CdLi$_2$S$_2$Se$_2$Si (space group #9), (001) in-plane biaxial strain of +0.75% by DFT-PBEsol -> orientationally averaged effective hole mass (harmonic average) 0.795 m_0, E(ε) − E(0) 0.531 meV atom⁻¹, mean in-plane normal stress in the tension-positive convention 0.588 GPa
Ba$_2$PbS$_4$Sr (space group #10) by GLLB-SC (remark: doubtful) -> orientationally averaged effective hole mass (harmonic average) 0.652 m_0